According to HSE06 (partly with r2SCAN force constants) + T-matrix, chlorine at an interstitial site (Cl_{i}) in 4H-SiC (4H polytype, charge +1) (remark: not checked against measurements; the defect's scattering is probably a little low; a charged defect's resonance can depend on the cell's size) has a lowest resonant phonon-scattering frequency, sharp or broad, from the scattering phase shifts of 4.8 THz.
At the PBEsol (partly with r2SCAN force constants) + T-matrix level, Al on B's site in BN (F-43m) (neutral) (remark: not checked against measurements) shows a lowest resonant phonon-scattering frequency, sharp or broad, from the scattering phase shifts of 11 THz.
According to HSE06 (partly with r2SCAN force constants) + T-matrix, chromium replacing silicon (CrSi) in zincblende GeSi (ordered model, neutral, 2 unpaired electrons) (remark: not checked against measurements; leaves out scattering by the defect's spin or reorientation; from a small supercell, whose images affect the defect strongly; the real, disordered material conducts heat much less well) has a lowest resonant phonon-scattering frequency, sharp or broad, from the scattering phase shifts of 2.1 THz.
According to HSE06 (partly with r2SCAN force constants) + T-matrix, hydrogen replacing nitrogen (HN) in β-Si3N4 (2c (on the threefold axis) N site, neutral, H relaxed off the site) (remark: not checked against measurements; this method makes the pure crystal's conductivity far too high; rough, as an atom is too loosely held to be harmonic) has a lowest resonant phonon-scattering frequency, sharp or broad, from the scattering phase shifts of 5.0 THz.
According to PBEsol (partly with r2SCAN force constants) + T-matrix, Ir on Ga's site in zinc-blende GaAs (F-43m) (neutral) (remark: not checked against measurements; rough, as its electronic state depends on the k-points; the force constants are rough; sensitive to a small gap between the defect's levels) has a lowest resonant phonon-scattering frequency, sharp or broad, from the scattering phase shifts of 0.94 THz.